GaSn2Br5(211) surface in No. 140 by r²SCAN+rVV10 → surface energy 0.23 J/m2
Ac2AgIn in Fm-3m, (111) surface by r²SCAN+rVV10 → surface energy 0.90 J/m2
LaNbO4(100) surface in No. 36 by DFT (r2SCAN) → surface energy 1.03 J/m2
Zn9Ga4Te11(110) surface in No. 8 by DFT (r2SCAN) → surface energy 0.32 J/m2
Mg4Zr13O30(113) surface in No. 2 by DFT (r2SCAN) (remark: perhaps lowered by a distortion) → surface energy 0.91 J/m2
Cs2Au6Br in P-3, (0001) surface, another cut by r²SCAN+rVV10 → surface energy 0.57 J/m2
La4Bi2Sb(100) surface in No. 122 by DFT-PBEsol → surface energy 0.89 J/m2
AgHg2GaSCl3(011) surface in No. 2 by DFT (r2SCAN) → surface energy 0.10 J/m2
FeIr8 in I4/mmm, (100) surface by DFT (r2SCAN) → surface energy 2.91 J/m2
SbTe2(01-13) surface in No. 164 by r²SCAN+rVV10 → surface energy 0.25 J/m2
YMnCu4(311) surface in No. 216 by DFT (r2SCAN) → surface energy 1.51 J/m2
Sb2SiO5(20-1) surface in No. 15 by r²SCAN+rVV10 → surface energy 0.72 J/m2